When the (11-22) surface plane of AlHf2W3 [P6_3/mmc] is calculated with r2SCAN, the surface energy is 2.66 J/m2.
We ran r2SCAN on the (-111) surface of Na7SrAl8O15N [P1] (remark: may be polar) and found that its surface energy is 1.36 J/m2.
When the (1 0 1) surface plane of BLiO6Si2 [I-42d] is calculated with r2SCAN, the surface energy is 1.15 J/m2.
We ran r2SCAN on the (0 1 0) surface plane of B3W2Zr [Cmcm] and found that its surface energy is 2.97 J/m2.
When the (101) surface of Ca2BeSb2 [I-42d] is calculated with r2SCAN+rVV10, the surface energy is 0.84 J/m2.
When the (4 0 1) surface plane of B20Er3Ho3Ta4 [Cmmm] is calculated with r2SCAN+rVV10, the surface energy is 2.98 J/m2.
When the (0 1 0) surface plane of O16Rb9Sc8 [Pmm2] is calculated with r2SCAN+rVV10, the surface energy is 0.07 J/m2.
We ran r2SCAN+D4 on the (11-22) surface plane of ScSe2 [P-3m1] and found that its surface energy is 0.26 J/m2.
We ran r2SCAN on the (221) surface of Co2HfAl [Fm-3m] and found that its surface energy is 2.68 J/m2.
We ran r2SCAN+rVV10 on the (1 3 0) surface plane of ordered BeTe0.5Se0.5 [Pmc2_1] and found that its surface energy is 0.55 J/m2.
When the (1 0 1) surface plane of AgAlBeCdS4 [I-4] is calculated with r2SCAN+rVV10, the surface energy is 0.70 J/m2.
We ran r2SCAN+rVV10 on the (2 3 0) surface plane of Li3SbSe4 [Pmn2_1] and found that its surface energy is 0.32 J/m2.
When the (101) surface of NdNiGe3 [I4mm] (no spin) is calculated with r2SCAN, the surface energy is 1.02 J/m2.
We ran r2SCAN on the (0 0 1) surface plane of CoMnNi3Pt4 [Cm] and found that its surface energy is 1.43 J/m2.
When the (0001) surface plane of Cs3N8O8Sc8Zr4 [P321] is calculated with r2SCAN, the surface energy is 0.08 J/m2.
We ran r2SCAN on the (10-1) surface of NaMnZnIn14As16 [C2] and found that its surface energy is 0.52 J/m2.
We ran r2SCAN+rVV10 on the (2 1 0) surface plane of ordered InSb0.25As0.75 [Pmn2_1] and found that its surface energy is 0.56 J/m2.
We ran r2SCAN on the (1 1 2) surface plane of Ag7Bi8F32Tl [P4/mmm] and found that its surface energy is 0.34 J/m2.
When the (0 0 1) surface plane of BeHPO4·H2O [P1] is calculated with r2SCAN+rVV10, the surface energy is 0.67 J/m2.
When the (130) surface of YZn [Cmcm] is calculated with r2SCAN, the surface energy is 1.13 J/m2.
We ran r2SCAN on the (1 1 0) surface plane of FeIr2W [Cmcm] and found that its surface energy is 2.76 J/m2.
When the (1 1 0) surface plane of F24P8PtRu [Cmm2] is calculated with r2SCAN+rVV10, the surface energy is 0.10 J/m2.
We ran r2SCAN on the (2 2 1) surface plane of LiMg3Pd8Sn4 [Pm-3m] and found that its surface energy is 1.10 J/m2.
When the (3 1 1) surface plane of HfMgPtZn [F-43m] is calculated with r2SCAN (remark: may be polar), the surface energy is 1.53 J/m2.